Ti12Co14Al33 [#123], H_i defect; DFT (r2SCAN); E_b of one added H atom: 0.14 eV; excess volume of the cell with one added H atom over the pristine cell: 2.4 Å^3; change in the cell's net magnetic moment due to a single hydrogen interstitial: 0.63 μB